Calculated properties

[HSE06] strontium rhodium germanide (SrRhGe3) (I4mm, tetragonal), XPS Rh 3d5/2 signal: binding energy from the Fermi level = 305.15 eV
[r2SCAN] V5S4 (I4/m), V 2p core level, reference: vanadium, in space group 229: binding energy from the Fermi level = 512.20 eV, binding energy shift = 0.10 eV, initial state part of the shift = 0.35 eV, screening part of the shift = -0.26 eV
[HSE06] MnP-type IrSi (Pnma, orthorhombic), XPS Ir 4f7/2 signal: binding energy from the Fermi level = 59.54 eV
[r2SCAN] WMo (Fd-3m), W 4f core level, reference: tungsten, in space group 229: binding energy from the Fermi level = 31.26 eV, binding energy shift = -0.14 eV, initial state part of the shift = -0.08 eV, screening part of the shift = -0.06 eV
[r2SCAN] bismuth indium sulfide (BiIn2S4) (Imma, orthorhombic), XPS In 3d signal, reference: indium, in space group 139: binding energy from the Fermi level = 444.49 eV, binding energy shift = 0.59 eV, initial state part of the shift = 0.75 eV, screening part of the shift = -0.15 eV
[HSE06] inverse perovskite Sc3InN, XPS In 3d5/2 signal: binding energy from the Fermi level = 441.13 eV
[r2SCAN] γ-MoC (P-6m2), C 1s core level, reference: graphite, in space group 194: binding energy from the Fermi level = 282.26 eV, binding energy shift = -2.14 eV, initial state part of the shift = -0.87 eV, screening part of the shift = -1.27 eV
[HSE06] calcium indium oxide (Ca6In2O) (Fm-3m, cubic), XPS O 1s signal: binding energy from the Fermi level = 529.83 eV